Computed values

Rb3LuBr5Cl [P1]; HSE06; E_form -2.08 eV per atom
SrCaN2H [#2]; r2SCAN+SOC (remark: doubtful: it includes the strain energy of another functional's geometry); E_form -0.67 eV per atom
Sn6S3TeSe2 [#8]; PBEsol; E_form -0.42 eV per atom
Mg5Si [#189]; MS0; E_form 0.12 eV per atom
MgMoIr2 [P4/mmm]; LAK (remark: doubtful: it includes the strain energy of another functional's geometry); E_form -0.41 eV per atom
Sc2SbSe [#160]; r2SCAN; E_form -1.37 eV per atom
HfPt2Ni [P4/mmm]; MACE-MPA-0 (machine-learned potential); E_form -0.94 eV per atom
LaCuTe [#129]; WC (remark: doubtful: it includes the strain energy of another functional's geometry); E_form -0.62 eV per atom
Pd2Au2Zn [I4/mmm]; SCAN (remark: doubtful: it includes the strain energy of another functional's geometry); E_form -0.32 eV per atom
Ti3Rh2CoAl3 [#189]; r2SCAN+rVV10; E_form -0.71 eV per atom
Ba2ZnPb [#225]; PBEsol+SOC; E_form -0.44 eV per atom
Hg3In3AsP2Se3 [Cm]; r2SCAN; E_form -0.34 eV per atom
InYO2 [#166]; LDA; E_form -1.87 eV per atom
MgZn5O6 [#157]; LDA (remark: doubtful: it includes the strain energy of another functional's geometry); E_form -1.94 eV per atom
TiRhPtIn [#119]; LDA; E_form -0.74 eV per atom
eitelite Na2MgC2O6; AM05 (remark: doubtful: it includes the strain energy of another functional's geometry); E_form -1.87 eV per atom